Relaxed structures from a DFT study of Mg substituting for Ni at the Σ5 (310)[001] symmetric tilt grain boundary in fluorite NiSi2

They can include metastable forms and reference structures, such as a clean host or a free molecule. Learned potentials proposed many of the starting structures, and made any amorphous part.

A periodic cell (56 Ni and 112 Si atoms), relaxed in r2SCAN with the first 26 atoms held:
168
Lattice="5.3861 8.5162 0 -5.3861 8.5162 0 0 0 24.5604" pbc="T T T"
Ni -2.555 5.174 0.981
Ni 2.831 5.174 0.981
Si -3.897 9 1.099
Si 1.489 9.001 1.099
Si -1.43 9.138 1.162
Si 3.956 9.138 1.162
Ni 0.074 2.162 1.95
Ni 0.074 10.678 1.95
Ni -0.148 6.167 22.592
Ni -0.148 14.683 22.592
Si -3.992 10.443 22.722
Si 1.394 10.443 22.722
Si -1.388 10.543 22.737
Si 3.998 10.544 22.737
Si -1.474 4.523 23.595
Si -1.474 13.039 23.595
Si 1.407 4.787 23.678
Ni -2.56 8.873 23.684
Ni 2.826 8.874 23.684
Si 1.407 13.303 23.678
Ni -4.142 7.049 24.383
Si -1.248 7.027 24.362
Ni 1.244 7.049 24.383
Si 4.138 7.027 24.362
Si 0.133 2.947 24.469
Si 0.133 11.463 24.469
Si -3.944 6.647 2.031
Si 1.442 6.649 2.033
Si -1.286 6.655 2.14
Si 4.099 6.657 2.144
Si -1.285 3.995 2.629
Si 1.477 3.995 2.64
Si -1.284 12.51 2.638
Si 1.476 12.514 2.631
Ni -2.593 8.308 3.017
Ni 2.784 8.313 3.024
Ni 0.1 5.712 3.654
Si -3.958 10.016 3.679
Si -1.236 10.013 3.723
Si 1.42 10.019 3.692
Si 4.147 10.022 3.714
Ni 0.109 14.235 3.666
Ni -2.598 11.72 4.502
Ni 2.782 11.735 4.492
Si -3.949 7.417 4.592
Si -1.222 7.434 4.624
Si 1.419 7.412 4.593
Si 4.162 7.435 4.618
Si -1.251 4.876 5.33
Si 1.453 4.874 5.329
Si -1.254 13.384 5.327
Si 1.456 13.395 5.347
Ni 0.122 0.626 5.416
Ni 0.11 9.129 5.441
Si -1.246 2.336 6.184
Si -3.913 10.839 6.216
Si -1.271 10.823 6.215
Si 1.473 10.833 6.202
Ni -2.571 6.572 6.285
Ni 2.791 6.551 6.256
Ni 0.105 4.026 7.011
Ni 0.091 12.512 7.017
Si -3.941 8.267 7.099
Si 1.465 8.275 7.121
Si 4.151 8.261 7.073
Si -1.211 8.278 7.157
Si -1.209 5.704 7.949
Si 1.433 5.702 7.924
Ni -2.589 9.955 7.94
Ni 2.849 9.963 7.875
Si -1.257 14.175 7.924
Si 1.435 14.184 7.9
Si -1.209 3.148 8.733
Si 1.426 3.149 8.734
Si 1.454 11.64 8.713
Si -1.242 11.665 8.748
Ni 0.079 15.877 8.73
Ni 0.154 7.433 8.842
Ni -2.596 4.81 9.544
Ni 2.76 4.819 9.586
Si -3.957 9.047 9.596
Si 4.126 9.086 9.714
Si 1.611 9.161 9.705
Si -1.29 9.109 9.781
Ni 0.139 2.27 10.407
Si -3.977 6.456 10.446
Si -1.332 6.564 10.434
Si 4.011 6.647 10.406
Ni 0.151 10.824 10.354
Si 1.53 6.632 10.563
Si 1.469 4.048 11.346
Si 1.462 12.474 11.331
Si -1.487 3.65 11.365
Ni -2.772 8.088 11.384
Si -1.387 12.281 11.395
Ni 3.263 9.953 11.659
Si -3.622 10.203 11.921
Ni -1.336 9.999 12.096
Si -0.201 5.47 12.2
Si -0.148 14.142 12.174
Si 0.988 9.774 12.255
Ni -0.101 0.831 12.748
Si 1.505 7.511 12.893
Ni -2.755 11.894 13.322
Ni 2.586 11.924 13.301
Si -4.005 7.788 13.447
Si -1.524 7.996 13.381
Si 3.769 7.826 13.488
Ni -0.063 6.328 14.208
Si 3.918 10.336 14.247
Si -4.171 10.348 14.344
Si -1.435 10.357 14.339
Ni -0.075 14.719 14.295
Si 1.327 10.426 14.465
Si -1.446 4.513 14.917
Si 1.289 4.505 14.915
Si -1.461 12.978 14.983
Si 1.289 12.965 14.961
Ni -2.799 8.708 15.28
Ni 2.617 8.767 15.355
Ni -0.097 2.809 15.937
Si -4.151 7.002 15.987
Si -1.409 7.007 15.951
Si 3.952 7.02 15.96
Si 1.237 7.051 15.958
Ni -0.114 11.263 15.999
Ni -2.784 5.3 16.779
Ni 2.592 5.319 16.781
Si -4.163 9.605 16.864
Si -1.435 9.576 16.875
Si 1.222 9.57 16.921
Si 3.989 9.636 16.879
Si -1.439 3.634 17.605
Si 1.261 3.642 17.602
Si 1.263 12.146 17.616
Si -1.456 12.159 17.613
Ni -0.125 7.869 17.724
Ni -0.103 16.409 17.703
Si -1.471 6.18 18.492
Si 1.264 6.196 18.477
Si 3.918 6.199 18.486
Ni -2.785 10.47 18.538
Si 1.268 14.714 18.482
Ni 2.614 10.475 18.558
Ni -0.09 4.488 19.282
Ni -0.093 13.017 19.28
Si -4.131 8.762 19.382
Si -1.439 8.765 19.392
Si 1.25 8.758 19.382
Si 3.959 8.767 19.389
Si -1.407 2.82 20.203
Si 1.258 2.83 20.195
Ni -2.814 7.079 20.207
Ni 2.575 7.082 20.201
Si -1.412 11.337 20.188
Si 1.257 11.353 20.2
Si -1.446 5.364 20.97
Si 1.243 5.353 20.988
Si -1.448 13.884 20.971
Si 1.242 13.869 20.995
Ni -0.046 1.12 21.055
Ni -0.05 9.642 21.05
Ni -2.776 12.218 21.835
Ni 2.609 12.221 21.841
Si -1.422 7.941 21.875
Si 3.963 7.939 21.874
Si -4.081 7.909 22.085
Si 1.305 7.91 22.082

A periodic cell (1 Mg, 55 Ni and 112 Si atoms), relaxed in r2SCAN with the first 26 atoms held:
168
Lattice="5.3861 8.5162 0 -5.3861 8.5162 0 0 0 24.5604" pbc="T T T"
Ni -2.555 5.174 0.981
Ni 2.831 5.174 0.981
Si -3.897 9 1.099
Si 1.489 9.001 1.099
Si -1.43 9.138 1.162
Si 3.956 9.138 1.162
Ni 0.074 2.162 1.95
Ni 0.074 10.678 1.95
Ni -0.148 6.167 22.592
Ni -0.148 14.683 22.592
Si -3.992 10.443 22.722
Si 1.394 10.443 22.722
Si -1.388 10.543 22.737
Si 3.998 10.544 22.737
Si -1.474 4.523 23.595
Si -1.474 13.039 23.595
Si 1.407 4.787 23.678
Ni -2.56 8.873 23.684
Ni 2.826 8.874 23.684
Si 1.407 13.303 23.678
Ni -4.142 7.049 24.383
Si -1.248 7.027 24.362
Ni 1.244 7.049 24.383
Si 4.138 7.027 24.362
Si 0.133 2.947 24.469
Si 0.133 11.463 24.469
Si -3.949 6.65 2.031
Si 1.438 6.652 2.031
Si -1.302 6.667 2.141
Si 4.087 6.666 2.141
Si -1.287 3.998 2.631
Si 1.467 4.003 2.641
Si -1.289 12.513 2.634
Si 1.47 12.52 2.64
Ni -2.606 8.321 3.022
Ni 2.784 8.322 3.022
Ni 0.086 5.73 3.651
Si -3.971 10.025 3.691
Si -1.248 10.032 3.716
Si 1.421 10.029 3.689
Si 4.143 10.031 3.721
Ni 0.087 14.244 3.653
Ni -2.613 11.734 4.507
Ni 2.782 11.739 4.507
Si -3.982 7.432 4.586
Si -1.236 7.449 4.625
Si 1.405 7.43 4.582
Si 4.15 7.45 4.627
Si -1.266 4.896 5.329
Si 1.437 4.892 5.322
Si -1.273 13.408 5.324
Si 1.439 13.407 5.324
Ni 0.102 0.64 5.441
Ni 0.105 9.158 5.429
Si -1.265 2.343 6.218
Si 1.462 2.338 6.227
Si -1.272 10.85 6.212
Si 1.464 10.854 6.216
Ni -2.623 6.582 6.262
Ni 2.763 6.58 6.259
Ni 0.093 4.051 7.013
Ni 0.083 12.552 6.995
Si -3.955 8.29 7.122
Si -1.263 8.293 7.101
Si 1.436 8.296 7.109
Si 4.119 8.288 7.112
Si -1.264 5.714 7.914
Si 1.422 5.721 7.926
Ni -2.574 9.972 7.946
Ni 2.812 9.977 7.936
Si -1.257 14.226 7.906
Si 1.407 14.23 7.912
Si -1.225 3.177 8.74
Si 1.462 3.189 8.706
Si -1.226 11.694 8.734
Si 1.445 11.689 8.694
Ni 0.052 7.439 8.762
Ni 0.037 15.936 8.77
Ni -2.617 4.838 9.56
Ni 2.818 4.856 9.58
Si -3.958 9.083 9.622
Si 1.424 9.12 9.612
Si -1.307 9.17 9.829
Si 4.092 9.161 9.813
Ni 0.198 2.359 10.356
Si -1.361 6.614 10.409
Si 1.424 6.55 10.431
Ni 0.176 10.903 10.373
Si -4.069 6.501 10.466
Si 4.074 6.583 10.513
Si 1.526 4.023 11.315
Si 1.379 12.615 11.34
Si -1.414 3.8 11.361
Ni 2.607 8.164 11.412
Si -1.335 12.397 11.421
Ni -2.809 8.108 11.453
Si -3.856 10.132 12.032
Ni -1.452 10.131 12.032
Si 1.51 10.135 12.034
Ni 3.919 10.152 12.024
Si -0.011 5.599 12.153
Si -0.179 14.259 12.515
Mg -2.711 5.925 12.997
Si 4.015 8.126 13.326
Ni -2.775 11.97 13.312
Ni 2.538 11.956 13.33
Si 1.369 7.973 13.411
Si -1.404 8.22 13.39
Si -4.286 8.061 13.45
Ni -0.119 6.382 14.211
Si -1.478 10.417 14.338
Si 3.956 10.431 14.299
Si 1.308 10.338 14.412
Si -4.105 10.441 14.391
Si 1.281 4.558 14.925
Si -1.368 13.074 14.898
Si -1.428 4.5 15.029
Si 1.21 12.997 15.019
Ni -2.858 8.709 15.271
Ni 2.681 8.673 15.253
Si -4.213 6.927 15.872
Si 4.066 6.941 15.853
Ni -0.081 2.816 15.954
Si -1.45 7.031 15.975
Si 1.262 7.002 15.963
Ni -0.084 11.218 15.971
Ni -2.792 5.3 16.811
Ni 2.637 5.302 16.764
Si 1.283 9.541 16.894
Si -4.153 9.604 16.907
Si -1.447 9.567 16.867
Si 3.992 9.603 16.858
Si -1.437 3.632 17.63
Si 1.297 3.633 17.611
Si -1.432 12.13 17.611
Si 1.269 12.12 17.626
Ni -0.095 7.866 17.697
Ni -0.09 16.396 17.695
Si -1.461 6.189 18.501
Si 1.292 6.188 18.477
Ni 2.634 10.455 18.545
Si -1.453 14.714 18.479
Si 1.274 14.72 18.496
Ni -2.763 10.459 18.558
Ni -0.07 4.491 19.275
Ni -0.084 13.004 19.282
Si -4.121 8.748 19.379
Si 3.97 8.748 19.385
Si -1.415 8.755 19.391
Si 1.261 8.752 19.379
Si -1.395 2.815 20.197
Si 1.27 2.826 20.201
Ni -2.797 7.079 20.216
Ni 2.582 7.076 20.203
Si -1.402 11.335 20.2
Si 1.27 11.342 20.193
Ni -0.039 1.115 21.049
Si -1.434 5.358 20.969
Si 1.249 5.353 20.995
Si -1.44 13.877 20.966
Si 1.248 13.869 20.992
Ni -0.038 9.637 21.05
Ni -2.773 12.219 21.841
Ni 2.616 12.216 21.833
Si -1.416 7.944 21.88
Si 3.967 7.942 21.876
Si -4.075 7.905 22.087
Si 1.311 7.905 22.084

A periodic cell (1 Mg, 55 Ni and 112 Si atoms), relaxed in r2SCAN with the first 26 atoms held:
168
Lattice="5.3861 8.5162 0 -5.3861 8.5162 0 0 0 24.5604" pbc="T T T"
Ni -2.555 5.174 0.981
Ni 2.831 5.174 0.981
Si -3.897 9 1.099
Si 1.489 9.001 1.099
Si -1.43 9.138 1.162
Si 3.956 9.138 1.162
Ni 0.074 2.162 1.95
Ni 0.074 10.678 1.95
Ni -0.148 6.167 22.592
Ni -0.148 14.683 22.592
Si -3.992 10.443 22.722
Si 1.394 10.443 22.722
Si -1.388 10.543 22.737
Si 3.998 10.544 22.737
Si -1.474 4.523 23.595
Si -1.474 13.039 23.595
Si 1.407 4.787 23.678
Ni -2.56 8.873 23.684
Ni 2.826 8.874 23.684
Si 1.407 13.303 23.678
Ni -4.142 7.049 24.383
Si -1.248 7.027 24.362
Ni 1.244 7.049 24.383
Si 4.138 7.027 24.362
Si 0.133 2.947 24.469
Si 0.133 11.463 24.469
Si -3.954 6.644 2.027
Si 1.437 6.651 2.019
Si -1.305 6.672 2.127
Si 4.085 6.661 2.136
Si -1.297 3.99 2.622
Si 1.468 3.996 2.627
Si -1.291 12.503 2.624
Si 1.46 12.511 2.626
Ni -2.612 8.311 3.017
Ni 2.778 8.307 3.019
Ni 0.082 5.728 3.615
Ni 0.081 14.23 3.64
Si -3.976 10.009 3.68
Si -1.244 10.012 3.707
Si 1.403 10.004 3.679
Si 4.133 10.018 3.703
Ni -2.606 11.712 4.485
Ni 2.752 11.714 4.481
Si -3.993 7.414 4.572
Si -1.252 7.424 4.614
Si 1.406 7.404 4.575
Si 4.143 7.424 4.619
Si -1.299 4.887 5.258
Si 1.44 4.878 5.266
Si -1.27 13.378 5.309
Si 1.416 13.377 5.31
Ni 0.09 0.617 5.416
Ni 0.096 9.119 5.426
Si -1.292 2.307 6.167
Si 1.452 2.311 6.179
Ni -2.652 6.548 6.245
Si -1.286 10.814 6.197
Si 1.451 10.818 6.2
Ni 2.77 6.538 6.253
Ni 0.062 4.049 6.882
Ni 0.072 12.516 6.989
Si -3.986 8.249 7.105
Si -1.28 8.248 7.087
Si 1.426 8.241 7.096
Si 4.128 8.246 7.09
Si -1.288 5.679 7.874
Si 1.398 5.667 7.885
Ni -2.599 9.923 7.919
Ni 2.803 9.919 7.92
Si -1.288 14.164 7.92
Si 1.393 14.188 7.91
Si -1.274 3.199 8.574
Si 1.397 3.156 8.579
Ni 0.037 7.364 8.741
Si -1.254 11.643 8.71
Si 1.43 11.644 8.676
Ni 0.026 15.875 8.777
Ni -2.622 4.795 9.562
Ni 2.728 4.762 9.573
Si -3.903 8.986 9.633
Si 1.394 9.044 9.595
Si 3.936 8.984 9.836
Si -1.284 9.091 9.778
Ni 0.153 10.829 10.314
Si 1.335 6.447 10.445
Si -1.331 6.513 10.431
Si 3.965 6.533 10.437
Si -3.98 6.49 10.462
Mg 0.056 2.38 10.607
Si 1.362 12.513 11.316
Ni -2.675 8.059 11.443
Ni 2.491 8.056 11.447
Si -1.322 12.247 11.402
Si -1.689 3.864 11.597
Si 1.7 4.102 11.561
Ni 3.712 10.073 12.049
Ni -1.215 10 12.139
Si 1.304 10.009 12.08
Si -3.486 10.137 12.086
Si -0.103 5.478 12.244
Si -0.117 14.149 12.211
Si -3.922 7.936 13.449
Si -1.434 7.999 13.441
Si 3.878 8.07 13.393
Ni 2.419 11.895 13.397
Si 1.402 7.883 13.49
Ni -2.597 11.935 13.462
Ni -0.054 14.935 14.248
Ni -0.055 6.301 14.28
Si 3.941 10.388 14.289
Si -1.348 10.324 14.396
Si -4.063 10.365 14.384
Si 1.23 10.313 14.455
Si -1.484 4.499 14.955
Si 1.351 4.519 14.974
Si -1.368 13.077 15.034
Si 1.251 13.069 15
Ni -2.739 8.713 15.329
Ni 2.607 8.721 15.327
Ni -0.07 2.784 15.903
Si -4.113 7.027 16.012
Si -1.395 6.997 16.002
Si 1.265 7 16.029
Si 3.982 7.033 15.988
Ni -0.056 11.313 16.035
Ni -2.77 5.309 16.815
Ni 2.64 5.32 16.831
Si -4.129 9.599 16.903
Si -1.395 9.615 16.914
Si 1.27 9.598 16.949
Si 3.997 9.617 16.871
Si -1.414 3.633 17.596
Si 1.282 3.635 17.597
Ni -0.085 7.893 17.735
Si -1.433 12.156 17.653
Si 1.308 12.15 17.66
Ni -0.083 16.409 17.722
Si -1.447 6.199 18.513
Si 1.29 6.203 18.515
Si -1.438 14.723 18.524
Si 1.283 14.718 18.51
Ni -2.771 10.472 18.566
Ni 2.662 10.469 18.572
Ni -0.071 4.491 19.271
Ni -0.069 13.014 19.302
Si -4.117 8.763 19.402
Si -1.421 8.766 19.408
Si 1.281 8.766 19.405
Si 3.982 8.761 19.41
Si -1.383 2.825 20.213
Si 1.267 2.833 20.207
Ni -2.798 7.083 20.22
Ni 2.591 7.086 20.227
Si -1.401 11.343 20.207
Si 1.281 11.35 20.204
Si -1.436 5.359 20.969
Si 1.253 5.354 20.998
Si -1.44 13.878 20.982
Si 1.257 13.873 21.01
Ni -0.033 1.121 21.068
Ni -0.037 9.647 21.055
Ni -2.774 12.22 21.844
Ni 2.619 12.219 21.844
Si -1.412 7.946 21.884
Si 3.974 7.946 21.889
Si -4.074 7.907 22.092
Si 1.311 7.909 22.091

A slab (1 Mg, 55 Ni and 112 Si atoms), relaxed in r2SCAN with the first 26 atoms held:
168
Lattice="5.3861 8.5162 0 -5.3861 8.5162 0 0 0 37.64" pbc="T T F"
Ni -0.23 6.217 18.13
Ni -0.23 14.733 18.13
Si -4.056 10.479 18.212
Si 1.33 10.479 18.212
Si -1.439 10.577 18.234
Si 3.947 10.577 18.234
Si -1.525 4.531 19.101
Si -1.525 13.046 19.101
Si 1.354 4.805 19.171
Ni -2.628 8.946 19.198
Ni 2.758 8.946 19.198
Si 1.354 13.321 19.171
Ni -4.043 7.02 19.839
Si -1.496 6.996 19.829
Ni 1.343 7.019 19.839
Si 3.89 6.996 19.829
Si 0.082 2.97 19.974
Si 0.082 11.487 19.974
Ni -2.606 5.163 21.07
Ni 2.78 5.162 21.07
Si -3.947 8.991 21.174
Si 1.439 8.991 21.174
Si -1.452 9.127 21.224
Si 3.934 9.127 21.224
Ni 0.034 2.175 22.011
Ni 0.034 10.691 22.011
Si 2.556 4.209 6.508
Si 2.554 12.726 6.507
Si 1.259 2.431 7.277
Si 1.26 10.947 7.277
Si -0.975 3.22 7.65
Si -0.973 11.737 7.651
Si 0.85 4.913 8.059
Si 0.851 13.432 8.06
Ni -0.114 0.995 8.221
Ni -0.114 9.512 8.221
Si -4.032 7.879 8.911
Si -1.598 7.872 8.908
Si 1.353 7.879 8.911
Si 3.788 7.871 8.908
Ni -2.832 12.039 9.003
Ni 2.553 12.039 9.003
Ni -0.075 6.219 9.738
Ni -0.074 14.736 9.739
Si -4.156 10.374 9.834
Si -1.477 10.366 9.805
Si 1.23 10.374 9.834
Si 3.909 10.366 9.805
Si -1.466 4.525 10.548
Si -1.466 13.041 10.548
Si 1.225 4.483 10.594
Si 1.225 12.999 10.595
Ni -2.823 8.769 10.792
Ni 2.563 8.769 10.791
Si -1.448 7.043 11.4
Si 3.938 7.043 11.4
Si -4.187 7.051 11.441
Si 1.199 7.051 11.44
Ni -0.121 2.787 11.505
Ni -0.121 11.303 11.505
Ni -2.819 5.379 12.317
Ni 2.567 5.379 12.317
Si -4.18 9.618 12.386
Si -1.466 9.634 12.374
Si 1.206 9.618 12.386
Si 3.92 9.634 12.374
Si -1.483 3.672 13.128
Si 1.235 3.669 13.149
Si -1.483 12.188 13.128
Si 1.234 12.186 13.149
Ni -0.151 7.904 13.173
Ni -0.15 16.42 13.173
Si -1.508 6.243 14.02
Si 1.222 6.242 14.003
Si 3.878 6.243 14.02
Si 1.222 14.758 14.004
Ni -2.815 10.507 14.057
Ni 2.571 10.507 14.057
Ni -0.132 4.534 14.8
Ni -0.133 13.05 14.8
Si -4.182 8.796 14.866
Si -1.473 8.793 14.881
Si 1.204 8.796 14.865
Si 3.913 8.793 14.88
Si -1.454 2.858 15.701
Si 1.209 2.863 15.707
Ni -2.865 7.132 15.729
Ni 2.52 7.133 15.729
Si -1.454 11.374 15.702
Si 1.209 11.38 15.706
Ni -0.098 1.148 16.544
Si -1.499 5.408 16.483
Si 1.182 5.405 16.519
Ni -0.097 9.664 16.544
Si -1.499 13.924 16.482
Si 1.181 13.921 16.519
Ni -2.83 12.258 17.336
Ni 2.556 12.257 17.336
Si -1.475 7.994 17.391
Si 3.911 7.994 17.391
Si -4.136 7.938 17.601
Si 1.249 7.939 17.601
Si -3.998 6.66 22.082
Si 1.383 6.658 22.083
Si -1.305 6.678 22.175
Si 4.082 6.675 22.177
Si -1.336 3.987 22.716
Si 1.428 3.997 22.707
Si -1.333 12.509 22.707
Si 1.431 12.507 22.717
Ni -2.644 8.31 23.074
Ni 2.74 8.307 23.075
Ni 0.046 5.704 23.7
Si -4.002 10.024 23.745
Si 1.381 10.02 23.742
Ni 0.056 14.222 23.7
Si -1.294 10.027 23.769
Si 4.093 10.024 23.766
Si -4.011 7.405 24.642
Si 1.367 7.405 24.638
Ni -2.65 11.72 24.557
Ni 2.736 11.704 24.586
Si -1.277 7.42 24.67
Si 4.116 7.42 24.665
Ni 0.06 0.629 25.44
Si -1.296 4.86 25.385
Si 1.391 4.858 25.386
Ni 0.053 9.146 25.441
Si -1.295 13.375 25.379
Si 1.392 13.376 25.392
Si -1.308 2.297 26.299
Si 1.415 2.322 26.287
Ni -2.646 6.534 26.298
Ni 2.739 6.522 26.275
Si -1.316 10.839 26.286
Si 1.405 10.815 26.301
Ni 0.055 4.006 27.064
Si -3.964 8.289 27.116
Si -1.319 8.286 27.117
Si 1.422 8.264 27.104
Si 4.063 8.262 27.104
Ni 0.036 12.523 27.065
Ni -2.638 9.963 27.936
Si -1.29 5.678 27.97
Si 1.392 5.667 27.974
Ni 2.746 9.922 27.995
Si -1.297 14.186 27.975
Si 1.386 14.192 27.968
Ni 0.05 7.396 28.634
Ni 0.049 15.912 28.632
Si -1.3 3.216 28.78
Si 1.396 11.731 28.781
Si 1.405 3.138 28.942
Si -1.306 11.656 28.947
Ni -2.647 4.891 29.618
Ni 2.74 4.911 29.629
Si -3.988 9.034 29.71
Si -1.296 9.036 29.72
Si 1.487 8.798 29.927
Si 3.992 8.796 29.933
Ni -0.127 2.072 30.233
Ni 0.225 10.593 30.241
Si -1.153 6.476 30.456
Si 1.259 6.461 30.488
Si -1.164 14.973 30.484
Si 1.247 14.994 30.458
Ni -2.645 7.977 31.133
Mg 2.744 11.014 31.088

A slab (1 Mg, 55 Ni and 112 Si atoms), relaxed in r2SCAN with the first 26 atoms held:
168
Lattice="5.3861 8.5162 0 -5.3861 8.5162 0 0 0 37.64" pbc="T T F"
Ni -0.23 6.217 18.13
Ni -0.23 14.733 18.13
Si -4.056 10.479 18.212
Si 1.33 10.479 18.212
Si -1.439 10.577 18.234
Si 3.947 10.577 18.234
Si -1.525 4.531 19.101
Si -1.525 13.046 19.101
Si 1.354 4.805 19.171
Ni -2.628 8.946 19.198
Ni 2.758 8.946 19.198
Si 1.354 13.321 19.171
Ni -4.043 7.02 19.839
Si -1.496 6.996 19.829
Ni 1.343 7.019 19.839
Si 3.89 6.996 19.829
Si 0.082 2.97 19.974
Si 0.082 11.487 19.974
Ni -2.606 5.163 21.07
Ni 2.78 5.162 21.07
Si -3.947 8.991 21.174
Si 1.439 8.991 21.174
Si -1.452 9.127 21.224
Si 3.934 9.127 21.224
Ni 0.034 2.175 22.011
Ni 0.034 10.691 22.011
Si 2.556 4.21 6.507
Si 2.555 12.726 6.508
Si 1.26 2.432 7.277
Si 1.26 10.948 7.277
Si -0.974 3.222 7.651
Si -0.973 11.738 7.651
Si 0.851 4.915 8.06
Si 0.851 13.431 8.06
Ni -0.113 0.996 8.22
Ni -0.114 9.512 8.221
Si -4.032 7.879 8.911
Si -1.597 7.872 8.908
Si 1.354 7.879 8.911
Si 3.789 7.872 8.908
Ni -2.832 12.039 9.003
Ni 2.554 12.039 9.004
Ni -0.074 6.22 9.739
Ni -0.074 14.736 9.738
Si -4.156 10.375 9.834
Si -1.476 10.367 9.805
Si 1.23 10.375 9.834
Si 3.91 10.367 9.805
Si -1.466 4.526 10.548
Si -1.466 13.042 10.548
Si 1.226 4.483 10.594
Si 1.226 13 10.595
Ni -2.822 8.769 10.792
Ni 2.563 8.769 10.791
Si -1.447 7.044 11.4
Si 3.938 7.044 11.4
Si -4.187 7.052 11.441
Si 1.2 7.051 11.441
Ni -0.121 2.787 11.505
Ni -0.121 11.304 11.505
Ni -2.819 5.38 12.317
Ni 2.567 5.38 12.317
Si -4.179 9.618 12.386
Si -1.466 9.634 12.374
Si 1.207 9.618 12.386
Si 3.92 9.634 12.374
Si -1.483 3.672 13.128
Si 1.235 3.67 13.149
Si -1.483 12.189 13.129
Si 1.235 12.186 13.149
Ni -0.15 7.905 13.173
Ni -0.15 16.421 13.173
Si -1.508 6.243 14.02
Si 1.222 6.242 14.003
Si 3.878 6.243 14.02
Si 1.222 14.759 14.003
Ni -2.815 10.507 14.057
Ni 2.571 10.507 14.057
Ni -0.132 4.534 14.799
Ni -0.132 13.051 14.8
Si -4.182 8.796 14.866
Si -1.473 8.793 14.88
Si 1.205 8.796 14.866
Si 3.913 8.793 14.881
Si -1.454 2.859 15.702
Si 1.209 2.864 15.706
Ni -2.865 7.133 15.729
Ni 2.521 7.133 15.729
Si -1.453 11.375 15.702
Si 1.209 11.38 15.706
Ni -0.098 1.148 16.544
Si -1.499 5.408 16.482
Si 1.182 5.405 16.519
Ni -0.097 9.664 16.544
Si -1.499 13.924 16.483
Si 1.182 13.922 16.519
Ni -2.83 12.257 17.336
Ni 2.556 12.258 17.336
Si -1.475 7.994 17.391
Si 3.911 7.993 17.391
Si -4.136 7.939 17.601
Si 1.25 7.938 17.601
Si -3.999 6.66 22.083
Si 1.386 6.657 22.083
Si -1.3 6.672 22.177
Si 4.075 6.679 22.177
Si -1.334 3.993 22.711
Si 1.433 3.995 22.705
Si -1.335 12.506 22.703
Si 1.429 12.511 22.711
Ni -2.638 8.31 23.075
Ni 2.734 8.308 23.08
Ni 0.059 5.701 23.707
Si -4.003 10.02 23.738
Ni 0.046 14.222 23.694
Si -1.284 10.023 23.769
Si 1.377 10.023 23.753
Si 4.088 10.027 23.769
Si -4.019 7.405 24.628
Ni -2.645 11.714 24.554
Ni 2.731 11.72 24.568
Si -1.263 7.423 24.662
Si 1.371 7.406 24.655
Si 4.108 7.414 24.672
Ni 0.053 0.625 25.438
Si -1.291 4.855 25.387
Si 1.397 4.852 25.398
Si -1.292 13.373 25.381
Si 1.381 13.376 25.387
Ni 0.056 9.155 25.475
Si -1.31 2.32 26.281
Si 1.405 2.32 26.262
Ni -2.645 6.528 26.264
Ni 2.743 6.517 26.305
Si -1.333 10.836 26.29
Si 1.429 10.835 26.309
Ni 0.052 3.993 27.075
Si -3.969 8.255 27.098
Si -1.351 8.274 27.106
Si 1.448 8.283 27.122
Si 4.07 8.26 27.114
Ni 0.043 12.522 27.076
Si -1.296 5.67 27.954
Si 1.397 5.656 27.993
Ni -2.696 9.966 27.985
Ni 2.789 9.951 27.964
Si -1.329 14.169 28.018
Si 1.416 14.177 27.969
Ni 0.048 7.396 28.619
Ni 0.058 15.885 28.633
Si -1.292 11.702 28.807
Si 1.266 3.144 28.918
Si 1.424 11.662 28.879
Si -1.238 3.109 28.966
Ni -2.607 4.85 29.594
Si -1.232 8.994 29.646
Ni 2.687 4.807 29.685
Si 1.386 9.023 29.724
Si -4.18 9.106 29.745
Si 4.151 9.069 29.756
Ni -0.005 10.701 30.302
Si -4.052 6.483 30.461
Si -1.236 6.512 30.475
Si 1.176 6.462 30.477
Si -1.092 14.942 30.471
Ni 2.765 7.916 31.061
Ni -2.683 8.189 31.067
Mg -2.615 10.952 31.151
